1. Sc4GeSe2Te [P2/m, monoclinic]: DFT-HSE06 ΔEf -1.48 eV/atom
2. BaMgGa3 [F222]: DFT-HSE06 average volume per atom 23.9 Å^3/atom
3. Nb3Au [Pm-3n], +3% biaxial strain in the (111) plane, other dimensions held: PET-OMat-S (machine-learned potential) energy difference ΔE with respect to the unstrained lattice 32.06 meV per atom, mean in-plane stress σ∥ (positive = tensile) 9.019 GPa
4. ordered In0.75Al0.25P0.75Sb0.25 [R3m, rhombohedral]: vdW-DF2 K0 44 GPa
5. Sc2ZrN3 [Immm]: HSE12s electronic density of states near the Fermi level (within about 0.2 eV) 0.163 states/eV per atom
6. AuLiIn2O4 [P-6m2], at 4 GPa: HISS computed E_gap 1.60 eV
7. InGa2BSb3P [Cm, monoclinic]: PET-OMAD-S (machine-learned potential) θD^el 246.3 K
8. K5CuO2Te [P4/mmm, tetragonal]: DFT-r2SCAN average volume per atom 28.8 Å^3/atom
9. BaAu2SnS2Se2 [C2, monoclinic]: optB88-vdW (remark: doubtful: it includes the strain energy of another functional's geometry) ΔEf -0.79 eV/atom
10. ordered In0.5Al0.25Ga0.25P0.5Sb0.5 [Cm, monoclinic]: DFT-HSE06 average volume per atom 27.1 Å^3/atom
11. Na3Ag2AuCl6 [C2/m, monoclinic]: DFT-PBEsol ρ 3.510 g cm⁻³, mean distance to the closest neighbouring atom 2.406 angstrom, lattice constant a 7.163 angstrom, unit-cell parameter b 12.34 angstrom, c-axis lattice parameter 7.758 angstrom, β angle of the conventional unit cell 106.6 °
12. ordered WS1.5Te0.5 [P3m1, trigonal], +1% uniaxial strain along [11-20]: vdW-DF2 average volume per atom 22.5 Å^3/atom
13. VAl [Cmmm, orthorhombic]: LDA (VWN) computed E_gap 0.00 eV
14. NaBrCl2 [R-3m, rhombohedral]: DFT-PBEsol average volume per atom 25.6 Å^3/atom
15. Ca2Ga2S5 [P-3m1]: PET-OMAD-S+D3(BJ) (machine-learned potential) isotropic shear modulus μ (Hill approximation) 24.09 GPa, VRH-averaged elastic modulus E 62.12 GPa, second-order elastic constant C11 91.20 GPa, second-order elastic constant C12 37.82 GPa, second-order elastic constant C13 28.86 GPa, second-order elastic constant C33 73.41 GPa
16. Heusler TiNi2In: DFT-HSE06 computed E_gap 0.00 eV